First-principles data

Within PBEsol, tetragonal LaZnSi3 (space group I-4m2) (remark: without LO-TO splitting) is found to have a highest phonon wavenumber at q = 0 (without LO–TO splitting) of 353 cm-1.

Te4Sb3AsCl4 (space group Cm) was studied in rVV10 (remark: without LO-TO splitting), where its highest phonon wavenumber at q = 0 (without LO–TO splitting) equals 197 cm-1.

Within r2SCAN, orthorhombic Ti3Fe (space group Immm) (remark: without LO-TO splitting) is found to have a highest phonon wavenumber at q = 0 (without LO–TO splitting) of 288 cm-1.

Within PBEsol, Ga3Al4P6Sb (space group R3m) (remark: without LO-TO splitting) is found to have a highest phonon wavenumber at q = 0 (without LO–TO splitting) of 451 cm-1.

orthorhombic WIn2AsO8 (space group Cmmm) was studied in r2SCAN (remark: without LO-TO splitting), where its highest phonon wavenumber at q = 0 (without LO–TO splitting) equals 836 cm-1.

tetragonal ordered Al0.5In0.5N (space group P-4m2) (+1% uniaxial strain along [100]) was studied in SOGGA11 (remark: without LO-TO splitting), where its highest phonon wavenumber at q = 0 (without LO–TO splitting) equals 617 cm-1.

Within PBEsol, monoclinic Rb4IrO4 (space group C2/m) (remark: without LO-TO splitting) is found to have a highest phonon wavenumber at q = 0 (without LO–TO splitting) of 695 cm-1.

Within r2SCAN, MoSi (space group P213) (on the lattice of VSi) (remark: without LO-TO splitting) is found to have a highest phonon wavenumber at q = 0 (without LO–TO splitting) of 501 cm-1.